DFT results

According to DFT (r2SCAN), hexagonal Sc3In (space group P63/mmc) has a ΔE_f of -0.38 eV per atom.
At the DFT (r2SCAN) level, sodium iron germanide (NaFe47Ge16) (space group I4/mmm) shows a ΔE_f of -0.04 eV per atom.
At the r2SCAN+rVV10 level, RuIn11Zn12Ag12Se36 (space group Cm) shows a ΔE_f of -0.55 eV per atom.
According to DFT (r2SCAN), uranium palladium germanide (UPd2Ge2) (space group I4/mmm) has a ΔE_f of -0.60 eV per atom.